r²SCAN+rVV10 run on HfCuSi2 [P4/nmm], (102) surface finished: work function Φ = 4.6 eV